First-principles data

r2SCAN+D3(BJ) predicts that a 2D sheet of tetragonal Ni5 Se2 Si1 (I4/mmm, No. 139) (2L) has a cleavage energy E_cl of 0.66 J/m2.
rVV10 predicts that a sheet of NbCo2Te3 (P21/m) (1 layer) has a cleavage energy E_cl of 0.48 J/m2.
HSE06+D3 gives a 2D sheet of trigonal Al1 As1 S1 Si1 (P3m1, No. 156) (2L) a cleavage energy E_cl of 0.23 J/m2.
SevenNet-0+D3(BJ) (machine-learned potential) predicts that a 2D sheet of monoclinic I1 Rh1 Se1 (P2₁/m, No. 11) (2L) has a cleavage energy E_cl of 0.38 J/m2.
r2SCAN+D3(BJ)-ATM predicts that a sheet of CuC4N2H4Cl2 (C2/m) (3 layers) has a cleavage energy E_cl of 0.30 J/m2.
rVV10 gives a sheet of Li2SeI6 (R-3) (2 layers) a cleavage energy E_cl of 0.31 J/m2.
r2SCAN+D3(BJ) predicts that a 2D sheet of trigonal Pd1 Pt1 Se1 Te3 (P3m1, No. 156) (1 ML) has a cleavage energy E_cl of 0.82 J/m2.
rVV10 predicts that a 2D sheet of monoclinic S3 Ta1 Te1 W1 (Cm, No. 8) (1 ML) has a cleavage energy E_cl of 0.48 J/m2.
HSE06+D3 gives a sheet of ZrTeS4 (C2/m) (2 layers) a cleavage energy E_cl of 0.23 J/m2.
vdW-DF3-opt2 gives a 2D sheet of rhombohedral P1 S2 Ti2 (R3̄m, No. 166) (2L) a cleavage energy E_cl of 0.45 J/m2.
PET-MAD-S 1.6+D3(BJ) (machine-learned potential) predicts that a sheet of BiSeBr (P3m1) (1 layer) has a cleavage energy E_cl of 0.26 J/m2.
HSE06+D3 gives a 2D sheet of trigonal S6 Sn2 Ti1 (P3̄1m, No. 162) (1 ML) a cleavage energy E_cl of 0.22 J/m2.
PET-OMat-S+D3(BJ) (machine-learned potential) predicts that a 2D sheet of γ-H₄NI (2L) has a cleavage energy E_cl of 0.31 J/m2.
rVV10 gives a 2D sheet of monoclinic Mo1 S2 Se2 Ta1 (P2/m, No. 10) (2L) a cleavage energy E_cl of 0.49 J/m2.
r2SCAN+rVV10 predicts that a sheet of CoSe (R-3m) (2 layers) has a cleavage energy E_cl of 0.40 J/m2.
HSE06+D3 predicts that a 2D sheet of trigonal Hf3 S4 Se2 (P31m, No. 157) (3L) has a cleavage energy E_cl of 0.25 J/m2.